Computed values

Calculations on CaCu3Ge (P4mm, #99) with HSE yield a formation energy from the elements of -0.21 eV/atom. Calculations on SrLaAg2P2 (P-3m1) with GGA-PBEsol yield a mean atomic volume of 22.1 Å³ per atom.